Simulation summary

Sr3In (P63/m) / PBEsol / mass per unit volume: 3.83 g/cc / energy relative to competing phases: 13 meV atom⁻¹ / N(EF): 0.78 per eV per atom
Sr2CaRh (Pnma), spin-orbit: if heavy / anisotropic Eliashberg theory in r²SCAN / r2SCAN superconducting critical temperature from the anisotropic Eliashberg equations with any spin–orbit coupling (SOC) correction applied: 0.0 K
Al8SiO14 (Pmc21) / r2SCAN / average volume per atom: 11 A^3/atom
Ca2In2SeS4 (P-3m1) / HSE06+D3 / theoretical minimum direct band gap: 1.20 eV / theoretical E_gap with SO coupling: 1.08 eV / mass per unit volume: 3.86 g/cc / energy relative to competing phases: 62 meV atom⁻¹
LaPt6B2 (R-3m), spin-orbit: if heavy / Eliashberg theory (on r²SCAN's linear response, with PBEsol's spin-orbit correction) / isotropic Eliashberg Tc (r2SCAN, SOC-corrected where applicable): 0.2 K / r2SCAN superconducting critical temperature from the anisotropic Eliashberg equations with any spin–orbit coupling (SOC) correction applied: 0.2 K / electron-phonon coupling strength from r²SCAN with any correction for spin-orbit interaction: 0.39 / α²F-weighted log-average phonon energy from r2SCAN, including any correction for SOC: 13.4 meV / Sommerfeld coefficient γ (r2SCAN, SOC-corrected where applicable): 10.84 mJ/(mol K²) / clean-limit λL (r2SCAN, SOC-corrected where applicable): 59 nm
Tm2Hg (Pnma) / r²SCAN+rVV10 / average volume per atom: 26 A^3/atom
ZnInAsTe (R3m) / r²SCAN's bands fitted to HSE06's (with spin-orbit coupling) / electronic band gap used (HSE06 hybrid functional, spin-orbit effects included): 0.94 eV
MgMnO3 (R-3) / r²SCAN+U, at 300 K with vibrations / r2SCAN+U volume at 300 K including vibrational effects: 9.79 A^3/atom